Simulation summary

GeSiO4 (space group R-3m)
functional: DFT-PBE
formation energy: -2.1 eV/atom

hexagonal La2O3 (space group P-3m1)
functional: MACE-MPA-0 (machine-learned potential)
formation energy: -3.6 eV/atom
measured: formation enthalpy = -1793 kJ/mol (A-type (hexagonal), 298.15 K, combustion calorimetry)

MgKP (space group P4/nmm)
functional: PET-OMat-S (machine-learned potential)
formation energy: -0.7 eV/atom

AlB3N3P (space group Pmm2)
functional: DFT (LDA)
remark: doubtful: it includes the strain energy of another functional's geometry
formation energy: -0.4 eV/atom

SnZrPb₂O₆ (space group Amm2)
functional: DFT (LDA)
remark: doubtful: it includes the strain energy of another functional's geometry
formation energy: -2.1 eV/atom

Ni3Fe (space group I4/mmm)
functional: DFT-PBE
remark: doubtful: it includes the strain energy of another functional's geometry
formation energy: -0.1 eV/atom

In2Ga2SSe3 (space group P3m1)
functional: r2SCAN+D3(BJ)
formation energy: -0.7 eV/atom

NiAs-type CrTe, ferromagnetic
functional: DFT-r2SCAN
formation energy: -0.4 eV/atom

SnPbSSe (space group Pmm2)
functional: PET-OMat-S (machine-learned potential)
formation energy: -0.5 eV/atom

Cd₄N₆ICl (space group C2)
functional: DFT-PBE
formation energy: 0.5 eV/atom

Cs2BaSnBr5Cl (space group Amm2)
functional: MACE-MPA-0 (machine-learned potential)
formation energy: -1.8 eV/atom

ordered Mo₀.₇₅W₀.₂₅S₂ (space group Pmm2)
functional: DFT (LDA)
remark: doubtful: it includes the strain energy of another functional's geometry
formation energy: -1.1 eV/atom

MoTa₂CN₂ (space group Amm2)
functional: DFT (LDA)
formation energy: -1.0 eV/atom

Ti4InAl3 (space group Cmmm)
functional: PET-OMAD-S (machine-learned potential)
formation energy: -0.4 eV/atom

α-Ga2O3 (space group R-3c)
functional: WC
remark: doubtful: it includes the strain energy of another functional's geometry
formation energy: -1.9 eV/atom
measured: Ga2O3 (C2/m): formation enthalpy = -1080 kJ/mol (298 K)

TaHfC₂ (space group R3̄m)
functional: MACE-MPA-0 (machine-learned potential)
formation energy: -0.9 eV/atom

CrAg₂OF₄ (space group Cmc2₁)
functional: PBE+U
formation energy: -1.8 eV/atom

Cu₅Tl₃O₄ (space group C2)
functional: PBEsol+D3(BJ)
remark: doubtful: it includes the strain energy of another functional's geometry
formation energy: -0.3 eV/atom

Pb₇Sn₅Si₄ (space group P3m1)
functional: rSCAN
formation energy: 0.3 eV/atom

WNbTa₂Se₈ (space group P2/m)
functional: PW91
formation energy: -0.5 eV/atom

In₆P₂As₃Sb (space group P3m1)
functional: DFT-r2SCAN
formation energy: -0.1 eV/atom

akimotoite (MgSiO3) (space group R-3)
functional: DFT-PBE
formation energy: -2.7 eV/atom
measured: formation enthalpy = -1486.6 kJ/mol, or -3.0815 eV/atom (ilmenite, 298 K)

Pb₂Au₃Ag₃ (space group R3m)
functional: PET-OMat-S (machine-learned potential)
formation energy: 0.0 eV/atom

SnPb (space group Fm-3m)
functional: r2SCAN+rVV10
formation energy: 0.1 eV/atom

ScLaO₃ (space group P3m1)
functional: DFT-PBE
formation energy: -3.3 eV/atom

TaCrO₄ (space group Cmmm)
functional: DFT-PBEsol
formation energy: -2.5 eV/atom

Cr₃Sr₅O₁₀ (space group I4/mmm)
functional: PBE+U
formation energy: -2.6 eV/atom

Co3PtSi8 (space group Cmmm)
functional: BLYP
remark: doubtful: it includes the strain energy of another functional's geometry
formation energy: -0.1 eV/atom

Ga₄PAs₂Sb (space group Pm)
functional: DFT-r2SCAN
formation energy: -0.4 eV/atom

Cd₂AsBr (space group P3m1)
functional: PBE+D3(BJ)
formation energy: -0.3 eV/atom

Na₃Cl₂F (space group I4/mmm)
functional: MS2
formation energy: -2.1 eV/atom

Na₇InO₄ (space group C2/m)
functional: revPBE
remark: doubtful: it includes the strain energy of another functional's geometry
formation energy: -0.9 eV/atom